| formula | symmetry | theory | result |
|---|---|---|---|
| HfRuSi2 | Immm | r²SCAN | unscreened plasma energy of free electrons 2.37 eV; least unscreened plasma energy over polarisations 1.79 eV; lowest plasmon 20.44 eV; sunlight absorbed by an opaque piece 48 %; daylight through a 10 nm film 30 %; width of hyperbolic range 0.00 eV |
| Sc2Cu4As5 | I4/mmm | r²SCAN | unscreened plasma energy of free electrons 4.15 eV; least unscreened plasma energy over polarisations 1.93 eV; lowest plasmon 17.66 eV; plasmonic quality −ε1/ε2 at 633 nm 0.18; sunlight absorbed by an opaque piece 42 %; daylight through a 10 nm film 31 % |
| Ni2CuZn | I4/mmm | r²SCAN | unscreened plasma energy of free electrons 6.04 eV; least unscreened plasma energy over polarisations 5.66 eV; lowest plasmon 10.94 eV; plasmonic quality −ε1/ε2 at 633 nm 0.35; sunlight absorbed by an opaque piece 36 %; daylight through a 10 nm film 27 % |
| Sc3Zr2Al | Cmmm | r²SCAN | unscreened plasma energy of free electrons 2.55 eV; least unscreened plasma energy over polarisations 2.33 eV; lowest plasmon 6.27 eV; plasmonic quality −ε1/ε2 at 633 nm 0.33; sunlight absorbed by an opaque piece 39 %; daylight through a 10 nm film 26 % |
| BaIn2As | P4mm | r2SCAN+rVV10 | unscreened plasma energy of free electrons 3.24 eV; least unscreened plasma energy over polarisations 0.88 eV; lowest plasmon 11.02 eV; interband onset 0.62 eV; sunlight absorbed by an opaque piece 53 %; daylight through a 10 nm film 26 % |
| Sr2MgNiSn6 | P-3m1 | r²SCAN | unscreened plasma energy of free electrons 3.82 eV; least unscreened plasma energy over polarisations 3.08 eV; lowest plasmon 12.37 eV; plasmonic quality −ε1/ε2 at 633 nm 0.40; sunlight absorbed by an opaque piece 36 %; daylight through a 10 nm film 22 % |
| WCo | P6_3/mmc | r²SCAN | unscreened plasma energy of free electrons 2.16 eV; least unscreened plasma energy over polarisations 1.99 eV; lowest plasmon 10.61 eV; sunlight absorbed by an opaque piece 38 %; daylight through a 10 nm film 14 %; width of hyperbolic range 0.00 eV |
| Sc2Ni4ZnGa3 | P-4m2 | r²SCAN | unscreened plasma energy of free electrons 4.40 eV; least unscreened plasma energy over polarisations 3.14 eV; lowest plasmon 14.49 eV; plasmonic quality −ε1/ε2 at 633 nm 0.25; sunlight absorbed by an opaque piece 37 %; daylight through a 10 nm film 29 % |
| Ca2NiRuSi2 | P-4m2 | r²SCAN | unscreened plasma energy of free electrons 3.53 eV; least unscreened plasma energy over polarisations 3.42 eV; lowest plasmon 15.48 eV; plasmonic quality −ε1/ε2 at 633 nm 0.24; sunlight absorbed by an opaque piece 48 %; daylight through a 10 nm film 35 % |
| MgHf2C | P6_3/mmc | r²SCAN | unscreened plasma energy of free electrons 4.09 eV; least unscreened plasma energy over polarisations 2.27 eV; lowest plasmon 15.22 eV; plasmonic quality −ε1/ε2 at 633 nm 0.12; sunlight absorbed by an opaque piece 47 %; daylight through a 10 nm film 37 % |
| Mg6Ga8Al | R-3 | r²SCAN | unscreened plasma energy of free electrons 5.99 eV; least unscreened plasma energy over polarisations 5.87 eV; lowest plasmon 13.15 eV; plasmonic quality −ε1/ε2 at 633 nm 1.7; sunlight absorbed by an opaque piece 17 %; daylight through a 10 nm film 19 % |
| Sc4NiZn2Ga | R-3m | r²SCAN | unscreened plasma energy of free electrons 3.76 eV; least unscreened plasma energy over polarisations 3.69 eV; lowest plasmon 13.59 eV; sunlight absorbed by an opaque piece 48 %; daylight through a 10 nm film 31 %; width of hyperbolic range 0.00 eV |
| La2Rh2PtSi3 | Amm2 | r²SCAN | unscreened plasma energy of free electrons 3.23 eV; least unscreened plasma energy over polarisations 2.87 eV; lowest plasmon 15.19 eV; sunlight absorbed by an opaque piece 47 %; daylight through a 10 nm film 34 %; width of hyperbolic range 0.00 eV |
| Mg4In10Ga | I4/m | r²SCAN | unscreened plasma energy of free electrons 5.67 eV; least unscreened plasma energy over polarisations 4.67 eV; lowest plasmon 11.24 eV; plasmonic quality −ε1/ε2 at 633 nm 1.7; sunlight absorbed by an opaque piece 17 %; daylight through a 10 nm film 22 % |
| CeNi5B2 | Immm | r²SCAN | unscreened plasma energy of free electrons 3.16 eV; least unscreened plasma energy over polarisations 2.39 eV; lowest plasmon 10.41 eV; plasmonic quality −ε1/ε2 at 633 nm 0.25; sunlight absorbed by an opaque piece 36 %; daylight through a 10 nm film 17 % |
| Y3Ru2Rh | P4/mmm | r²SCAN | unscreened plasma energy of free electrons 5.78 eV; least unscreened plasma energy over polarisations 5.56 eV; lowest plasmon 11.53 eV; plasmonic quality −ε1/ε2 at 633 nm 0.20; sunlight absorbed by an opaque piece 41 %; daylight through a 10 nm film 39 % |
| Hf5Ru4Pd | P4/mmm | r²SCAN | unscreened plasma energy of free electrons 4.05 eV; least unscreened plasma energy over polarisations 3.97 eV; lowest plasmon 12.70 eV; sunlight absorbed by an opaque piece 46 %; daylight through a 10 nm film 26 %; width of hyperbolic range 0.00 eV |
| Ti6AlC4 | Cmcm | r²SCAN | unscreened plasma energy of free electrons 3.11 eV; least unscreened plasma energy over polarisations 2.44 eV; lowest plasmon 20.88 eV; sunlight absorbed by an opaque piece 49 %; daylight through a 10 nm film 25 %; width of hyperbolic range 0.00 eV |
| BaSr2Mg3 | P4/mmm | r²SCAN | unscreened plasma energy of free electrons 3.80 eV; least unscreened plasma energy over polarisations 3.47 eV; lowest plasmon 7.92 eV; plasmonic quality −ε1/ε2 at 633 nm 0.25; sunlight absorbed by an opaque piece 37 %; daylight through a 10 nm film 35 % |
| La2PdZn7 | P-4m2 | r²SCAN | unscreened plasma energy of free electrons 4.33 eV; least unscreened plasma energy over polarisations 3.60 eV; lowest plasmon 12.28 eV; plasmonic quality −ε1/ε2 at 633 nm 0.63; sunlight absorbed by an opaque piece 32 %; daylight through a 10 nm film 30 % |
| Sr2Pt3AuAl4 | P-4m2 | r²SCAN | unscreened plasma energy of free electrons 4.70 eV; least unscreened plasma energy over polarisations 3.52 eV; lowest plasmon 11.86 eV; plasmonic quality −ε1/ε2 at 633 nm 1.0; sunlight absorbed by an opaque piece 29 %; daylight through a 10 nm film 34 % |
| Sr5CaAu6 | Immm | r²SCAN | unscreened plasma energy of free electrons 5.51 eV; least unscreened plasma energy over polarisations 5.35 eV; lowest plasmon 10.75 eV; plasmonic quality −ε1/ε2 at 633 nm 0.98; sunlight absorbed by an opaque piece 36 %; daylight through a 10 nm film 67 % |
| Ba3Pd8In | R3m | r²SCAN | unscreened plasma energy of free electrons 2.57 eV; least unscreened plasma energy over polarisations 2.37 eV; lowest plasmon 8.73 eV; plasmonic quality −ε1/ε2 at 633 nm 0.01; sunlight absorbed by an opaque piece 47 %; daylight through a 10 nm film 25 % |
| PdPtAl2 | Fm-3m | r²SCAN | unscreened plasma energy of free electrons 8.08 eV; lowest plasmon 19.17 eV; plasmonic quality −ε1/ε2 at 633 nm 3.0; sunlight absorbed by an opaque piece 26 %; daylight through a 10 nm film 68 %; mean interband ε2 from 800 to 2500 nm 7.7 |